Calculated properties

DFT-PBE run on CoGe₂ (Cmce), +1% biaxial strain in the (001) plane, other dimensions held finished: density of states within about 0.4 eV of the Fermi energy = 0.423 states/eV per atom
DFT-PBEsol run on pyrochlore Cd₂Ta₂O₇, +3% biaxial strain in the (110) plane finished: strain energy per atom = 20.78 meV/atom, average in-plane stress (tensile positive) = 8.684 GPa